Computed values

Compound; System; Method; Remark; Average reaction energy per adsorbate (uncoated surface and gas as reference, negative = favourable) [eV]
(1̄11) face of bare monoclinic HfO₂; ordered monolayer of the alcohol C18H38O (R-OH → RO* + H*, R = octadecyl, H* on a surface anion), molecules packed at 2.29 per nm², 1 to a cell; BEEF-vdW on rev-vdW-DF2 geometries; not checked against measurements; -2.42
bare Cu(111) surface; ordered monolayer of the phosphonic acid C4H11O3P (R-PO(OH)2 → RPO3* + H2, R = butyl), molecules packed at 5.21 per nm², 2 to a cell; optB88-vdW on rev-vdW-DF2 geometries; "not checked against measurements; includes a rearrangement of the surface; without spin, though the layer may be magnetic"; -0.87